DFT results

| Compound | Functional | Dipole potential step across the interface [eV] |
|---|---|---|
| SnSe(111) (Cmcm) grown on InBO3(10-14) (R-3c) | r2SCAN+rVV10 | -0.67 |